Calculated properties

formula, case, method, remark, result
regular Si-O bond near the a-HfO₂/a-SiO₂ interface, "1.3 Å into the amorphous SiO2 from interface 1, total charge 0, reaction: Si-O + H2 → Si-H + H-O", r²SCAN+rVV10, one path at one site in one model; the products have a lower arrangement; not checked against measurements, energy of the final state relative to the neutral site alone and H2 in the gas 2.89 eV
TiHNF adsorbed on N/Ti-terminated TiN(100), -, RPBE//rev-vdW-DF2, the same calculation in rev-vdW-DF2 missed its lab check, "formation energy (against Ti(s), HF(g), NH3(g) and H2(g)) -1.75 eV"
Si₂N₂O on (001) silicon, Si atom (bonded to 2 O at 1.62 Å and 2 N at 1.73 to 1.78 Å; 4.2 Å into the amorphous Si2N2O from the interface) in a stack, HSE06, one small model of the interface, intrinsic-atomic-orbital (IAO) charge of Si (ground state) 1.64 e
amorphous InGaZnO4 (cooled at 270 K/ps), "Zn atom (bonded to 5 O; to 4 O without the defect; 3.52 Å from the defect) at an O vacancy (charge +2; the missing O was bonded to 1 In, 1 Ga and 1 Zn; nearest metals Zn at 1.7 Å, In at 2.1 Å, Ga at 2.9 Å, Zn at 3.2 Å and Zn at 3.5 Å)", r²SCAN, "not checked against measurements; a learned potential made the glass; includes a lasting rearrangement of the glass; without the cell's charged background, about 0.2 eV higher per unit of positive charge; with the core hole its sign may differ", initial-state Zn 1s binding-energy shift (relative to its element's mean in the defect-free film) -0.04 eV; initial-state Zn 1s binding-energy shift (relative to the same atom without the defect) 0.07 eV